{"compound": "NbSn4S8Se2", "space_group": "P-3m1", "system": "Pb substituting for Sn (next to 3 S and 3 Se), 1 in 16", "method": "SG4", "DOS near E_F (about ±0.4 eV) [states/eV per atom]": 0.205}
{"compound": "Zr2TiNbN4", "space_group": "P4mm", "system": "Cl substituting for N (next to 4 Nb, 1 Ti and 1 Zr), 1 in 16", "method": "HSE06 hybrid DFT", "DOS near E_F (about ±0.4 eV) [states/eV per atom]": 0.315}
{"compound": "TaFePt14", "space_group": "P4/mmm", "system": "neutral O interstitial, 32-atom cell", "method": "vdW-DF2", "DOS near E_F (about ±0.4 eV) [states/eV per atom]": 1.017, "degree of spin polarisation around E_F [%]": -6.45, "M_tot per cell [μ_B]": 8.602, "largest local magnetic moment (spin contribution) [μ_B]": 3.045}
{"compound": "BeNi2Si", "space_group": "P4/mmm", "method": "MGGAC", "DOS near E_F (about ±0.4 eV) [states/eV per atom]": 0.426}
{"compound": "cubic TiTaCr4", "space_group": "No. 216", "system": "neutral titanium vacancy defect (Vac_Ti), supercell of 24 atoms", "method": "LAK", "DOS near E_F (about ±0.4 eV) [states/eV per atom]": 0.697}
{"compound": "orthorhombic ordered Zr0.5Ti0.5NiSi", "space_group": "No. 38", "method": "optPBE-vdW", "DOS near E_F (about ±0.4 eV) [states/eV per atom]": 0.728}
{"compound": "tetragonal IrNi2Ge", "space_group": "No. 123", "system": "copper incorporated on the iridium sublattice (Cu_Ir), 1 in every 8 substituted", "method": "r²SCAN+SOC", "DOS near E_F (about ±0.4 eV) [states/eV per atom]": 0.712}
{"compound": "D03 Fe3Ga", "system": "germanium incorporated on the gallium sublattice (Ge_Ga), 1 in every 8 substituted", "method": "TM", "DOS near E_F (about ±0.4 eV) [states/eV per atom]": 0.927, "degree of spin polarisation around E_F [%]": -44.82, "M_tot per cell [μ_B]": 53.92, "largest local magnetic moment (spin contribution) [μ_B]": 2.414}
{"compound": "rhombohedral Sc8C4N", "space_group": "No. 166", "system": "phosphorus incorporated on the nitrogen sublattice (P_N), 1 in every 4 substituted", "method": "HSE06 hybrid DFT", "remark": "doubtful: the average over energy may be far from the value at the Fermi level itself, and can even change the other way", "DOS near E_F (about ±0.4 eV) [states/eV per atom]": 0.362}
{"compound": "tetragonal La2RhBi4", "space_group": "No. 115", "system": "silicon incorporated on the bismuth sublattice (Si_Bi) (site 2 of 3), 1 in every 16 substituted", "method": "HSE06 hybrid DFT", "DOS near E_F (about ±0.4 eV) [states/eV per atom]": 0.525}
{"compound": "cubic Sc4Ru7Ge6", "space_group": "No. 229", "system": "manganese incorporated on the ruthenium sublattice (Mn_Ru) (6-fold site), 1 in every 14 substituted", "method": "MVS", "DOS near E_F (about ±0.4 eV) [states/eV per atom]": 0.686, "degree of spin polarisation around E_F [%]": 4.17, "largest local magnetic moment (spin contribution) [μ_B]": 3.319}
{"compound": "TaWMo2Se8", "space_group": "Cm", "system": "neutral Mo-on-Se antisite (site 8 of 8), 24-atom cell", "method": "rVV10", "DOS near E_F (about ±0.4 eV) [states/eV per atom]": 0.147}
{"compound": "L12 VIr3", "system": "titanium incorporated on the iridium sublattice (Ti_Ir), 1 in every 24 substituted", "method": "HSE12s", "DOS near E_F (about ±0.4 eV) [states/eV per atom]": 0.391}
{"compound": "cubic KReF6", "space_group": "No. 225", "method": "DFT (PBEsol)", "DOS near E_F (about ±0.4 eV) [states/eV per atom]": 0.524, "degree of spin polarisation around E_F [%]": 99.91, "largest local magnetic moment (spin contribution) [μ_B]": 1.523}
{"compound": "orthorhombic Fe7CoB4", "space_group": "No. 38", "method": "DFT (PBEsol)", "DOS near E_F (about ±0.4 eV) [states/eV per atom]": 0.866, "degree of spin polarisation around E_F [%]": -8.61, "largest local magnetic moment (spin contribution) [μ_B]": 1.859}
{"compound": "TaNb5C6", "space_group": "R32", "method": "r2SCAN meta-GGA", "DOS near E_F (about ±0.4 eV) [states/eV per atom]": 0.408}
{"compound": "ordered Zr0.5Ti0.5SeTe", "system": "2D sheet", "method": "AM05", "DOS near E_F (about ±0.4 eV) [states/eV per atom]": 0.372}
{"compound": "trigonal Au5Cu3Sn8", "space_group": "No. 164", "system": "silicon incorporated on the tin sublattice (Si_Sn) (site 4 of 4), 1 in every 24 substituted", "method": "r2SCAN meta-GGA", "DOS near E_F (about ±0.4 eV) [states/eV per atom]": 0.335}
{"compound": "orthorhombic Ta5B2P", "space_group": "No. 69", "system": "hafnium incorporated on the tantalum sublattice (Hf_Ta) (4-fold site), 1 in every 20 substituted", "method": "r2SCAN meta-GGA", "DOS near E_F (about ±0.4 eV) [states/eV per atom]": 0.194}
{"compound": "orthorhombic TaIr", "space_group": "No. 51", "system": "cadmium incorporated on the iridium sublattice (Cd_Ir) (site 2 of 2), 1 in every 12 substituted", "method": "r²SCAN+SOC", "DOS near E_F (about ±0.4 eV) [states/eV per atom]": 0.736}
{"compound": "tetragonal Fe5Ir4", "space_group": "No. 139", "method": "HSE06 hybrid DFT", "remark": "not the ground state", "DOS near E_F (about ±0.4 eV) [states/eV per atom]": 0.504, "degree of spin polarisation around E_F [%]": 9.48, "largest local magnetic moment (spin contribution) [μ_B]": 3.410}
{"compound": "hcp Ag", "space_group": "P63/mmc", "method": "DFT (PBEsol)", "DOS near E_F (about ±0.4 eV) [states/eV per atom]": 0.291}
{"compound": "rhombohedral Ta5Nb2C7", "space_group": "No. 166", "system": "vanadium incorporated on the tantalum sublattice (site 2 of 3), 20% V substitution", "method": "r2SCAN meta-GGA", "DOS near E_F (about ±0.4 eV) [states/eV per atom]": 0.350}
{"compound": "trigonal Y3PtPd2In3", "space_group": "No. 157", "system": "neutral yttrium vacancy defect (Vac_Y), supercell of 27 atoms", "method": "r²SCAN+SOC", "DOS near E_F (about ±0.4 eV) [states/eV per atom]": 0.607}
{"compound": "tetragonal PtZn3", "space_group": "No. 139", "system": "silver incorporated on the platinum sublattice (Ag_Pt), 1 in every 9 substituted", "method": "r2SCAN meta-GGA", "DOS near E_F (about ±0.4 eV) [states/eV per atom]": 0.205}
{"compound": "monoclinic La6AsP2Se3", "space_group": "No. 12", "system": "neutral helium in an interstitial position (He_i), supercell of 36 atoms", "method": "BEEF-vdW", "DOS near E_F (about ±0.4 eV) [states/eV per atom]": 0.462}
{"compound": "TiRu2NiAl2", "space_group": "P4mm", "method": "OFR2", "DOS near E_F (about ±0.4 eV) [states/eV per atom]": 0.417}
{"compound": "trigonal Nb3TiC2Ge2", "space_group": "No. 156", "system": "neutral titanium-on-niobium antisite defect (Ti_Nb) (site 2 of 3), supercell of 32 atoms", "method": "r2SCAN meta-GGA", "DOS near E_F (about ±0.4 eV) [states/eV per atom]": 0.463}
{"compound": "tetragonal Y3Fe4Si4", "space_group": "No. 121", "system": "titanium incorporated on the yttrium sublattice (Ti_Y), 1 in every 9 substituted", "method": "DFT-LDA", "DOS near E_F (about ±0.4 eV) [states/eV per atom]": 0.856}
{"compound": "monoclinic InGa6P2N2Sb3", "space_group": "No. 8", "method": "MVS", "DOS near E_F (about ±0.4 eV) [states/eV per atom]": 0.086}
{"compound": "monoclinic TaMoCo4", "space_group": "No. 12", "system": "neutral cobalt-on-molybdenum antisite defect (Co_Mo), supercell of 36 atoms", "method": "DFT (PBEsol)", "remark": "doubtful: it relaxed to a cell whose proportions differ from the given one's by over 8%", "DOS near E_F (about ±0.4 eV) [states/eV per atom]": 1.427, "degree of spin polarisation around E_F [%]": -13.97, "M_tot per cell [μ_B]": 9.089, "largest local magnetic moment (spin contribution) [μ_B]": 0.987}
{"compound": "cubic Pt3Bi2Se2", "space_group": "No. 199", "system": "palladium incorporated on the platinum sublattice (Pd_Pt), 1 in every 12 substituted", "method": "HSE06 hybrid DFT", "DOS near E_F (about ±0.4 eV) [states/eV per atom]": 0.203}